freestanding ZrO2 membrane with (100) faces and 4 cation layers, derived from the polar oIII polymorph (Pca2_1), polar axis c, with 2 H2O taken up on each face per 26 Å² cell; r²SCAN+rVV10 (remark: not checked against measurements); average bond distance in metal layer 1 counting inward from the surface (mean of top and bottom): 2.141 Å; average bond distance in metal layer 2 counting inward from the surface (mean of top and bottom): 2.143 Å
a free-standing (010) film of 6 cation layers cut from polar orthorhombic (Pca21) HfO2, polar axis c, in-plane lattice relaxed, with areas as cut, bare; r²SCAN+rVV10 (remark: not checked against measurements); average bond distance in metal layer 1 counting inward from the surface (mean of top and bottom): 2.075 Å; average bond distance in metal layer 2 counting inward from the surface (mean of top and bottom): 2.129 Å; average bond distance in metal layer 3 counting inward from the surface (mean of top and bottom): 2.137 Å
unsupported 6-cation-layer Hf0.5Zr0.5O2 (010) slab cleaved from the monoclinic P21/c phase, Hf and Zr in alternate planes, 2×1 cell, bare; r²SCAN+rVV10 (remark: not checked against measurements); average bond distance in metal layer 1 counting inward from the surface (mean of top and bottom): 2.084 Å; average bond distance in metal layer 2 counting inward from the surface (mean of top and bottom): 2.136 Å; average bond distance in metal layer 3 counting inward from the surface (mean of top and bottom): 2.127 Å